Calculated properties

B3LYP-D4/C-PCM predicts that the first reaction intermediate formed when H₃PO₄ breaks the Ga-P bond of Ga(OH)₂(H₂O)-PH₂ (a model cluster for GaP) in water (6 further explicit waters, etchant at 1 mol/L, a path on which the metal first binds the new group; at this point: with the bond whole and a new group other than water on the metal) has a r(Ga–P_leaving) of 2.328 Å.